DFT results

[GGA-PBE] LiAgCl2 (space group R-3m): average electron effective mass = 0.39 m_0
[GGA-PBEsol] In5GaP6 (space group P3m1), +1.5% strain along [0001], no Poisson relaxation: average electron effective mass = 0.05 m_0
[GGA-PBEsol] La2ScAlO6 (space group I4/m): average electron effective mass = 0.68 m_0
[rev-vdW-DF2] GeBi3SbS7 (space group P3m1): average electron effective mass = 0.22 m_0
[GGA-PBEsol] HgZn3Te4 (space group Amm2), -3% strain along [010], no Poisson relaxation: average electron effective mass = 0.06 m_0
[LDA] MnZnO3 (space group R32), -1.5% isotropic strain within the (0001) plane: average electron effective mass = 2.97 m_0
[GGA-PBEsol] RbLiTa2O6 (space group Fm-3m), at 7.5 GPa: average electron effective mass = 0.38 m_0
[GGA-PBEsol] PbTiO4 (space group Cmmm), +2.4% isotropic strain within the (001) plane: average electron effective mass = 0.27 m_0
[LAK] KLaZr2O6 (space group I-42m), -2.4% isotropic strain within the (001) plane: average electron effective mass = 1.13 m_0
[RPBE] wurtzite boron phosphide, -0.5% isotropic strain within the (0001) plane: average electron effective mass = 0.35 m_0; vs observed: unstrained BP (zincblende, F-43m): electron mass = 0.67 m_e (300 K)
[rVV10] Ge3Si7 (space group Imm2), +3% (001) biaxial strain, out-of-plane dimension fixed: average electron effective mass = 0.27 m_0
[GGA-PBEsol] Mg2GeSiN4 (space group Pc), uniaxial strain ∥ [100]: +0.8%: average electron effective mass = 0.30 m_0